Calculated properties

Pd_{Ta} in orthorhombic lanthanum orthotantalate (12.5% Pd doping) was studied in Hartree-Fock, where its total spin magnetic moment of the cell equals 1 Bohr magnetons. V_{N}^{×} (site 3 of 8) in Ti3Mo4RuN8 (Cm) (32 atoms per supercell) was studied in r2SCAN, where its DOS near E_F (about ±0.4 eV) equals 0.384 states/eV per atom. Within SevenNet-l3i5 (machine-learned potential), the (10-10) surface of In3Ga4Ge2 (P-62m) (12.5 Å film) is found to have a specific surface energy of 0.30 J m-2. Within r2SCAN, Zn substituting for Cd in CdInAsS (R3m) (1 in 7) is found to have a ΔE_sub of -0.03 eV. a BaGeAs2(110) slab (I-42d) (7.9-Å-thick slab) was studied in HSE06, where its calculated band gap equals 1.64 eV. H_{O} (site 1 of 3) in GeGa2O4 (Ama2) (sublattice concentration 1/24) was studied in PBEsol, where its total spin magnetic moment of the cell equals 1 Bohr magnetons and its largest local magnetic moment (spin contribution) equals 0.070 Bohr magnetons. Within PET-OMat-S (machine-learned potential), Sb substituting for Te (site 3 of 3) in Cu2SiTe3 (Cc) (1 in 18) is found to have a ΔE_sub of 0.77 eV. a LaRhSn(10-10) slab (P-62m) (12.8-Å-thick slab) was studied in PBEsol, where its specific surface energy equals 1.20 J m-2. Ca2RuH6 (Fm-3m) was studied in HSE06, where its calculated max. energy gap near E_F equals 3.904 eV and its calculated E_LUMO − E_HOMO equals 3.904 eV. a TiRh3(0001) slab (P6_3/mmc) (10.8-Å-thick slab) was studied in r2SCAN, where its specific surface energy equals 2.26 J m-2. Within r²SCAN+SOC, a Cs2ThH2S4(110) slab (P-1) (6.5-Å-thick slab) is found to have an electron affinity of 1.84 eV. Within BEEF-vdW, a Mn8N(111) slab (Fm-3m) (16.5-Å-thick slab) (remark: doubtful) is found to have a magnetization M of 0.23 μB per atom. The (100) surface of Cd4MnS4Se (I-4) (13.8 Å film) was studied in HSE06, where its calculated band gap equals 1.68 eV. Within SCAN, O_{i}^{×} in Ga4Al3As7 (C2) (28 atoms per supercell, pure elements as reference) (remark: doubtful: it includes the strain energy of another functional's geometry) is found to have an E_form of -1.81 eV. Ca2BiSbO6 (R-3) was studied in PBEsol, where its elastic stiffness coefficient c13 equals 74.60 GPa, its elastic stiffness coefficient c33 equals 169.2 GPa, its elastic stiffness coefficient c44 equals 58.40 GPa and its Voigt-Reuss-Hill Poisson ratio ν_VRH equals 0.294. Within HSE06, Sc_{Ba} in tetragonal barium titanium oxide (sublattice concentration 1/8) (remark: doubtful: it includes the strain energy of another functional's geometry) is found to have a ΔE_sub of 0.69 eV.